[r2SCAN+rVV10 with HSE06 band edges] β-Ta2N(10-10) on cubic zinc sulfide (110) (remark: this method failed a lab check: a barrier's change between two metals on one substrate): electron barrier = 0.970 eV, hole barrier = 2.43 eV
[r2SCAN+rVV10 with HSE06 band edges] Fm-3m Pt(100) on I4/mmm Ba2PbO4(001) (remark: this method failed a lab check: a barrier's change between two metals on one substrate): electron barrier = -0.0674 eV, hole barrier = 2.48 eV
[r2SCAN+rVV10 with HSE06 band edges] hexagonal Pt2Ge(10-10) on tetragonal scandium vanadate (101) (remark: this method failed a lab check: a barrier's change between two metals on one substrate): electron barrier = 0.960 eV, hole barrier = 3.18 eV
[r2SCAN+rVV10 with HSE06 band edges] ML α-In2Se3 (octahedral indium down)/Ti3C2Cl2 (remark: this method failed a lab check: a barrier's change between two contacts, against spectra): electron barrier = -0.189 eV, hole barrier = 1.73 eV
[r2SCAN+rVV10 with HSE06 band edges] Fm-3m HoAs(100) on Ibam Ba2ZnAs2(110) (remark: this method failed a lab check: a barrier's change between two metals on one substrate; 4f levels left out): electron barrier = 1.00 eV, hole barrier = 0.117 eV
[r2SCAN+rVV10 with HSE06 band edges] L10 NbIr(101) on orthorhombic Sr2Sn(100) (remark: this method failed a lab check: a barrier's change between two metals on one substrate): electron barrier = 0.527 eV, hole barrier = 0.000377 eV
[r2SCAN+rVV10 with HSE06 band edges] tetragonal FeNi(100) on cubic rubidium calcium fluoride (110) (remark: this method failed a lab check: a barrier's change between two metals on one substrate): electron barrier = 2.50 eV, hole barrier = 6.22 eV
[r2SCAN+rVV10 with HSE06 band edges] palladium(111) coating on gallium oxide (01−12) (corundum structure): electron barrier = 1.84 eV [measured: Pd on Ga2O3 (β): Schottky barrier for electrons 1.27 eV (1.1e+17 carriers per cm³, n-type, e-beam evaporated contact, ideality factor 1.05, I-V)]
[r2SCAN+rVV10 with HSE06 band edges] hexagonal zirconium(0001) on hexagonal molybdenum disulfide (0001), lattice match 2 (remark: this method failed a lab check: a barrier's change between two metals on one substrate): electron barrier = 0.669 eV, hole barrier = 0.777 eV
[r2SCAN+rVV10 with HSE06 band edges] P-6m2 NbN(10-10) on F-43m SiGe(110) (remark: this method failed a lab check: a barrier's change between two metals on one substrate): electron barrier = 0.0170 eV, hole barrier = 0.991 eV
[r2SCAN+rVV10 with HSE06 band edges] cubic V3Sb(110) on orthorhombic K2PtS2(001), lattice match 3 (remark: this method failed a lab check: a barrier's change between two metals on one substrate): electron barrier = 0.353 eV, hole barrier = 2.05 eV
[r2SCAN+rVV10 with HSE06 band edges] hexagonal samarium(0001) on orthorhombic yttrium fluoride (010) (remark: this method failed a lab check: a barrier's change between two metals on one substrate; 4f levels left out): electron barrier = 2.43 eV, hole barrier = 7.89 eV
[r2SCAN+rVV10 with HSE06 band edges] rhombohedral antimony(0001) on cubic boron phosphide (111)B (remark: this method failed a lab check: a barrier's change between two metals on one substrate): electron barrier = 1.41 eV, hole barrier = 0.536 eV
[r2SCAN+rVV10 with HSE06 band edges] orthorhombic titanium monosilicide (001) on orthorhombic LaOS(111) (remark: this method failed a lab check: a barrier's change between two metals on one substrate): electron barrier = 1.79 eV, hole barrier = 0.720 eV
[r2SCAN+rVV10 with HSE06 band edges] WC-type molybdenum phosphide (0001) on orthorhombic zirconium(IV) nitride (100) (remark: this method failed a lab check: a barrier's change between two metals on one substrate): electron barrier = 0.132 eV, hole barrier = 1.82 eV
[r2SCAN with HSE06 band edges] dizirconium silicide/silicon(111): electron barrier = 0.421 eV, hole barrier = 0.697 eV